intermetallic OsAl (space group Pm-3m, #221), helium in an interstitial position (He_i), most stable site, He next to 2 Os and 4 Al by r²SCAN (remark: rough, from a coarse k-mesh) → relaxation volume ΔV_rel 10.4 Å³
polar orthorhombic (Pca21) HfO2 with Y on 6.25% of the cation sites and compensating vacancies on 1.56% of the O sites, with the dopants filling adjacent cation planes in turn, normal to the polar phase's b axis, stress-free, Hf30Y2O63 cell, single domain, axis 1 the long one and 3 along the polarization as counted from fluorite by HSE06 (remark: not checked against measurements) → C11 358 GPa, C22 400 GPa, C33 395 GPa, C23 125 GPa, C13 100 GPa, C12 136 GPa
fluorinated monoclinic HfO2(-111), with 18.3 F per nm², reaction HfH2* + 2 F* → Hf vacancy + HfH2F2(g) at a top Hf atom (originally bonded to 6 F; already out on the surface, 6.3 Å from its lattice site), in a rebuilt form of the surface, 1.31 nm² cell by r²SCAN+rVV10 (remark: not checked against measurements; includes a rearrangement of the surface; the surface has many rebuilt forms, and lower ones may exist; the surface is metastable, as it has a lower form) → desorption energy of the etching product 2.85 eV
reaction Ni(CH3NC(CH3)NCH2)* → Ni* + CH3NC(CH3)NCH2* on Ni/Si-terminated NiSi(010) (axes b < a < c) by RPBE//rev-vdW-DF2 (remark: the barrier may be far too high, as the top wasn't joined to the reactant; no saddle, as the path falls straight to the products) → maximum energy along the proposed reaction path, relative to the adsorbed reactant 0.48 eV
bridged organosilica glass (SiCOH) with 25% CH2 and 75% O bridges (simulated as Si32C16O48H32), reaction Si-C + H2S → Si-SH + H-C of one molecule with one Si-C bond, at one 1.86 Å bond picked as typical, with the attacked Si bonded to 2 O and 2 C, and the leaving C to 2 H and 2 Si at angles of 107°, 110° and 115° to the bond by r²SCAN+rVV10 (remark: barely checked against measurements; the glass is a bond-switching model; probably about 0.2 eV too low, to judge by coupled cluster on molecules) → barrier height ΔE‡ relative to the infinitely separated molecule and glass 2.52 eV, E_act with respect to the molecule's most favorable state next to the bond 3.00 eV
Hf (space group P63/mmc, #194), B_i migration, in the fastest direction, within the (001) plane by PBEsol + harmonic transition-state theory on rescaled r²SCAN geometries and vibrations (remark: the same calculation in r2SCAN missed its lab check on diffusivities) → log10 of the diffusion coefficient in m²/s at 100 °C -31.3, log10 of the diffusion coefficient in m²/s at 400 °C -19.8, log10 of the diffusion coefficient in m²/s at 800 °C -14.5, Arrhenius activation energy Ea of diffusion at 400 °C 1.91 eV, log10 of the diffusion pre-exponential factor D0 (m²/s) at 400 °C -5.6
Y-doped layered hexagonal AlN (33.3% of cation sites, layers held flat), clamped to the wurtzite phase's (0001) plane at -1% biaxial strain, one quasi-random Al32Y16N48 cell by r²SCAN+rVV10 → effective coordination number around Al 3.4, average bond length of Al 1.842 Å, effective coordination number around Y 4.1, average bond length of Y 2.184 Å, effective coordination number around N 2.8, average bond length of N 1.878 Å
amorphous indium zinc oxide with an atomic In:Zn ratio of 1:5, Zn atom (bonded to 3 O; to 4 O without the defect; 2.29 Å from the defect) at an O vacancy holding two H (charge 0; as two H on metals; the missing O was bonded to 4 Zn; nearest metals Zn at 1.7 Å, Zn at 2.0 Å, Zn at 2.1 Å, Zn at 2.6 Å and In at 3.1 Å) by r²SCAN (remark: not checked against measurements; a learned potential made the glass; with the core hole its sign may differ) → initial-state chemical shift of the Zn 1s binding energy from its mean in the defect-free film 0.62 eV, Zn 1s binding energy shift in the initial-state approximation, relative to the same atom without the defect 0.41 eV
gaseous Mo(NtBu)2Cl, name: bis(tert-butylimido)chloromolybdenum by G0W0@ωB97X-D3(BJ)//ωB97X-D3(BJ) (remark: not checked against measurements) → negative of the energy of occupied level 1 relative to vacuum, counted from the highest, degenerate levels grouped 8.1 eV, negative of the energy of occupied level 2 relative to vacuum, counted from the highest, degenerate levels grouped 8.9 eV, negative of the energy of occupied level 3 relative to vacuum, counted from the highest, degenerate levels grouped 9.7 eV, negative of the energy of occupied level 4 relative to vacuum, counted from the highest, degenerate levels grouped 10.0 eV, negative of the energy of occupied level 5 relative to vacuum, counted from the highest, degenerate levels grouped 10.5 eV, negative of the energy of occupied level 6 relative to vacuum, counted from the highest, degenerate levels grouped 11.3 eV
freestanding (101)-oriented HfO2 thin film 8 cation layers thick, cut from the ferroelectric orthorhombic Pca2_1 phase, polar axis c, with 3 HCl taken up on each face per 36 Å² cell by one-shot HSE06 on r²SCAN+rVV10 orbitals and geometries (remark: not checked against measurements; it may have no barrier to the lower form; sensitive to the arrangement of H; only metastable; the k-mesh can miss a band edge) → E_vac − E_CBM(bulk) at the positive polar face 3.15 eV, bulk-referenced electron affinity (negative polarization face) 3.74 eV
amorphous indium zinc oxide with an atomic In:Zn ratio of 2:1, O atom (bonded to 3 In and 1 Zn at 2.06 to 2.40 Å), defect-free, quenched sample 4 by LAK on r²SCAN geometries (remark: such values missed their lab check; a learned potential made the glass) → ¹⁷O quadrupolar coupling constant C_Q 2.76 MHz
4H-SiC, calcium substituting for silicon (Ca_Si), 4H polytype, quasi-cubic (k) Si site, charge -2 by HSE06 (partly with r²SCAN force constants) + T-matrix (remark: not checked against measurements; the defect's scattering is probably a little low; a charged defect's resonance can depend on the cell's size; from a small supercell, whose images affect the defect strongly) → lowest resonance frequency in phonon scattering from the phase shifts, including broad resonances 4.9 THz
layered hexagonal (held flat) AlN with Mg on 8.33% of the cation sites and Hf on 8.33% of the cation sites, clamped to the wurtzite phase's (0001) plane at -2% biaxial strain, one quasi-random Al40Mg4Hf4N48 cell by r²SCAN+rVV10 → effective coordination number around N 3.3, average bond length of N 1.810 Å
N vacancy in the near-interface region of Si3N4 on polar-face GaN, 1.5 Å into the amorphous Si3N4 from interface 1, the Ga face, (0001), of GaN against Si3N4 by r²SCAN (remark: one site in one model; a metastable level in HSE06; the defect moves or rebonds away from this site; the same calculation in HSE06 missed its lab check) → thermodynamic charge transition level ε(+1/0) referenced to the GaN valence band maximum 1.91 eV, thermodynamic charge transition level ε(0/-1) referenced to the GaN valence band maximum 1.43 eV
amorphous TiSi2O6, reaction Si-O + H2O → Si-OH + H-O of one molecule with one Si-O bond, at one 1.61 Å bond picked for a low transition state, with the attacked Si bonded to 4 O, and the leaving O to 1 Si and 2 Ti at angles of 111° and 138° to the bond by PBE0-D3(BJ) on r²SCAN+rVV10 geometries (remark: barely checked against measurements; a learned potential made the glass; other bonds change too; probably about 0.2 eV too low, to judge by coupled cluster on molecules; the search is unsure in glasses with a metal; the attacked bond doesn't fully break; counted from a lower form of the glass) → barrier height ΔE‡ relative to the infinitely separated molecule and glass -0.02 eV
TiSi (titanium silicide) (space group Pnma, #62), Mo in solid solution, rich limits set by the pure elements or spontaneous vacancies, ignoring other compounds by optB86b-vdW on r²SCAN geometries (remark: the same calculation in r2SCAN missed its lab check) → Ti-rich equilibrium activation enthalpy of diffusion via V_Ti, with its most stable site as the zero of energy 6.75 eV, Si-rich equilibrium activation enthalpy of diffusion via V_Ti, with its most stable site as the zero of energy 5.20 eV
diamond cubic Si (space group Fd-3m, #227), gallium–gold complex (Ga_Si–Au_Si), in its lowest form at each charge by HSE06 (remark: the spin is unsure) → ε(0/-1) − E_VBM at ΔV/V = -1.5% (hydrostatic) 0.668 eV, ε(0/-1) − E_VBM at ΔV/V = +1.5% (hydrostatic) 0.680 eV, ε(0/-1) − E_VBM at -2% (001) biaxial strain, lowest-energy orientation 0.451 eV, ε(0/-1) − E_VBM at +2% (001) biaxial strain, lowest-energy orientation 0.429 eV, ε(0/-1) − E_VBM for the lowest-energy orientation under [110] uniaxial stress at -1% strain 0.576 eV, ε(0/-1) − E_VBM for the lowest-energy orientation under [110] uniaxial stress at +1% strain 0.575 eV
W2C (tungsten carbide) (space group P-31m, #162), iridium diffusion by exchange with a vacancy, on W's site, paired with a vacancy of W, rich limits set by the pure elements or spontaneous vacancies, ignoring other compounds by optB86b-vdW on r²SCAN geometries (remark: the same calculation in r2SCAN missed its lab check; diffusion in real samples may be far faster) → diffusion activation energy at the equilibrium vacancy concentration under W-rich conditions 4.12 eV, diffusion activation energy at the equilibrium vacancy concentration under C-rich conditions 4.04 eV
W (space group Im-3m, #229), periodically ordered alloy containing 1 Te_W per 16 W lattice sites, neutral W15Te cell of symmetry Pm-3m, in tension along [100], other stresses relaxed by r²SCAN → d(W–W) (most elongated W–W bond, tensile strain ε = 12.5%) 3.686 Å, d(W–W) (most elongated W–W bond, tensile strain ε = 15%) 3.783 Å, d(W–W) (most elongated W–W bond, tensile strain ε = 16.2%) 3.830 Å, d(W–W) (most elongated W–W bond, tensile strain ε = 17.5%) 3.870 Å
aqueous SiH(SiH3)F-H + HF2⁻ reaction (Si-H cleavage, Si cluster model), 3 further explicit waters, etchant at 1 mol/L, associative path by ωB97M-V/C-PCM//B3LYP-D4 (remark: this method missed its lab check) → Gibbs free energy barrier at 25 °C (largest rise from the reactants or any preceding minimum) 56.1 kJ mol⁻¹, log₁₀(k_TST/s⁻¹) per bond (25 °C, [etchant] = 1 M) 3.0
diamond-cubic Ge (space group Fd-3m, #227), vanadium in an interstitial position, at the measured lattice, charge +2, spin 3/2, about Td symmetry, nucleus: Ge with 4 Ge at 2.44 to 2.45 Å, 6.19 Å from the atom with the most spin, mean of 12 alike by DD-PBE0 on HSE06 geometries → ∫(ρ↑ − ρ↓) dV over the atom's Voronoi cell 0.003 electrons
the reaction H2O2* → 2 OH* on Rh(111) precovered with 1.9 (MeCp) per nm², 1.57 nm² cell by rev-vdW-DF2 (remark: this method missed its lab check on clean surfaces' barriers) → intrinsic activation energy of the surface step, from the adsorbed reactant 0.05 eV, ETS − E(separately adsorbed products) 2.82 eV
V_Si–4H near the a-SiO2/a-InGaZnO4 interface, 1.8 Å into the amorphous SiO2 from interface 1 by r²SCAN (remark: one site in one model; one charge is only metastable; includes a wider rearrangement of the stack; the same calculation in HSE06 missed its lab check) → ε(+2/+1) − E_VBM, a-InGaZnO4 -0.43 eV
ZrC (space group Fm-3m), W migration by the vacancy mechanism, on Zr's site, paired with a vacancy of Zr, rich limits set by the pure elements or spontaneous vacancies, ignoring other compounds by RPBE on r²SCAN geometries (remark: the same calculation in r2SCAN missed its lab check; a lower path may be missing; diffusion in real samples may be far faster) → diffusion activation energy at the equilibrium vacancy concentration under Zr-rich conditions 11.53 eV, diffusion activation energy at the equilibrium vacancy concentration under C-rich conditions 10.65 eV
intermetallic AuAl2 (space group Fm-3m, #225), molybdenum substituting for aluminum (Mo_Al), rich limits set by the pure elements or spontaneous vacancies, ignoring other compounds by optB86b-vdW on r²SCAN geometries (remark: not checked against measurements; a moment differs between the k-meshes; may not be converged with the cell's size) → solution energy of Mo under Au-rich conditions, relative to bulk Mo 2.09 eV, solution energy of Mo under Al-rich conditions, relative to bulk Mo 2.75 eV
bare Ru(0001) surface, band of the bend of CH bonded to two C and N (the higher in wavenumber of 2 such; 2 modes per cell) at the reacting site after the step SiH3(NiPr2) → SiH3* + NiPr2*, 1.0 nm² cell by PBEsol (remark: not checked against measurements; the product may have lower forms) → integrated IR absorption intensity per cell, polarised along the surface normal 9.7 km/mol
cubic GaAs, gallium–boron complex (Ga_As–B_Ga), charge -1, spin 1/2, about Cs symmetry, nucleus: Ga with 1 B at 2.12 Å and 3 Ga at 2.43 to 2.54 Å, part of the defect and with the most spin by HSE06 (remark: the isotropic part lacks core polarization) → isotropic hyperfine parameter a(⁶⁹Ga) -31.4 MHz, Ga-69 dipolar hyperfine constant A_dip (A∥ = A_iso + 2A_dip) 69.2 MHz
oxygen vacancy in amorphous mixed In–Nb oxide, metal ratio In:Nb = 5:1, mean over sites by HISS (remark: a learned potential made the glass; leaves out levels buried in the valence band, so may be too shallow; some of its traps are shallow in r2SCAN, and may ionise in a larger cell) → ε_def − E_CBM (occupied Kohn-Sham level), q = 0 -1.69 eV
first intermediate in the aqueous cleavage of the Si-Si bond of SiF-Si at a corner of a ten-atom cage cut from silicon and capped with H, as on a (111) face (a cluster model of silicon) by HF2⁻ with NH4⁺, 3 further explicit waters, etchant at 1 mol/L, its parts already together, associative path; at this point: adduct by ωB97M-V/SMD//B3LYP-D4 → Si–Si(leaving group) Wiberg bond index 0.80, partial charge on the central Si from IAO population analysis 0.78 e, charge of the departing Si atom in the intrinsic atomic orbital basis 0.06 e
reduced-density amorphous InGaZnO4 (ρ = 4.75 g cm⁻³), Ga atom (neighbours O at 1.81, 1.86, 1.87 and 1.88 Å; nearest metal Zn at 3.00 Å; 4.55 Å from the defect) at an O vacancy (charge +1; the missing O was bonded to 2 In and 1 Zn; nearest metals In at 2.1 Å, Zn at 2.4 Å, Zn at 2.8 Å, Zn at 3.7 Å and Ga at 4.0 Å) by HSE06 on r²SCAN geometries (remark: not checked against measurements; a learned potential made the glass; this method's Ga and In couplings were 30 to 70% too small in two measured radicals; the isotropic part lacks core polarization; this form is never the stable one in HSE06) → isotropic hyperfine parameter for ⁶⁹Ga 80.1 MHz, ⁶⁹Ga hyperfine tensor eigenvalue closest to zero 75.5 MHz, intermediate-magnitude ⁶⁹Ga A-tensor principal component 75.9 MHz, principal ⁶⁹Ga hyperfine coupling constant of largest magnitude 88.9 MHz
Zr (space group P63/mmc), Zr vacancy at the prismatic ⟨a⟩ edge dislocation, Burgers vector 1/3⟨11-20⟩, line along [0001], glide plane (1-100), one defect per 10.2 Å of line by RPBE on PBEsol geometries (remark: the same calculation in r2SCAN missed its lab check in other metals) → binding energy to the dislocation (positive = attractive) 1.64 eV
initially bare Nb(110), after adsorbing 13.0 O per nm², 0.92 nm² cell by r²SCAN+rVV10 (remark: from a provisional projection) → ICOHP_avg,before of retained Nb–Nb back bonds for surface Nb that ends up bonded to 1 added O -1.86 eV, ICOHP_avg,after of retained Nb–Nb back bonds for surface Nb coordinated by 1 added O -1.66 eV